Simulation summary

Within PET-MAD-S 1.6+D3(BJ) (machine-learned potential), ZnSe (space group P4/nmm) is found to have a frequency of the lowest Γ-point optical mode (negative values denote imaginary frequencies) of 87.57 cm^-1.
Within SevenNet-l3i5 (machine-learned potential), tetragonal Cd2HfZrO6 (space group P4/mmm, No. 123) is found to have a frequency of the lowest Γ-point optical mode (negative values denote imaginary frequencies) of -172.7 cm^-1.
HfZr2SiO8 (space group Cmm2) was studied in MACE-MPA-0 (machine-learned potential), where its frequency of the lowest Γ-point optical mode (negative values denote imaginary frequencies) equals 44.37 cm^-1.
monoclinic EuZnAlP2 (space group P21/m, No. 11) was studied in SevenNet-0 (machine-learned potential), where its frequency of the lowest Γ-point optical mode (negative values denote imaginary frequencies) equals 61.72 cm^-1.
Within PET-OMat-S+D3(BJ) (machine-learned potential), cubic Ca3BiCl3 (space group Pm-3m, No. 221) is found to have a frequency of the lowest Γ-point optical mode (negative values denote imaginary frequencies) of 35.83 cm^-1.
orthorhombic In3GaN3As (space group Amm2, No. 38) was studied in PET-OMAD-S (machine-learned potential), where its frequency of the lowest Γ-point optical mode (negative values denote imaginary frequencies) equals 62.79 cm^-1.
Within PBE, L12 Pt3Zn (space group Pm-3m, No. 221) is found to have a frequency of the lowest Γ-point optical mode (negative values denote imaginary frequencies) of 103.2 cm^-1.
tetragonal La6ZnSnC2 (space group P4/mmm, No. 123) was studied in SevenNet-l3i5 (machine-learned potential), where its frequency of the lowest Γ-point optical mode (negative values denote imaginary frequencies) equals -104.5 cm^-1.